With DFT-PBE, we obtain for cubic SrTiO₃ a calculated energy band gap of 1.88 eV. Experimentally, SrTiO3 (Pm-3m) has a band gap of 3.3 eV (cubic perovskite, indirect, approximate).

Calculations on SnGeS₂ (space group Pmc2₁) with DFT-PBE yield a calculated energy band gap of 0.89 eV.

Calculations on zinc-blende SiGe with DFT-HSE06 yield a calculated energy band gap of 1.14 eV. Experiment gives Si0.5Ge0.5 (alloy, amorphous) an optical gap of 1.45 eV (film, hydrogenated a-Si,Ge:H, about 50 at.% Ge, glow discharge, Tauc plot).

With DFT (LDA), we obtain for MoNb₂N₃ (space group P-3m1) a calculated energy band gap of 0.00 eV.

With DFT-HSE06, we obtain for a sheet of SnVS2Se2 a calculated energy band gap of 0.00 eV.

Calculations on In2GaAlP4 (space group Cm) with GW (G0W0 from PBE) yield a calculated energy band gap of 1.95 eV. In the lab, Al0.25Ga0.25In0.5P (alloy, F-43m) shows a band gap of 2.25 eV (disordered alloy, at direct-indirect crossover composition).

Calculations on TiNF (space group F-43m) with DFT-PBEsol yield a calculated energy band gap of 1.53 eV.

With DFT-r2SCAN, we obtain for GeC (space group Pm) (+2% uniaxial deformation along [100], cell otherwise fixed) a calculated energy band gap of 0.00 eV.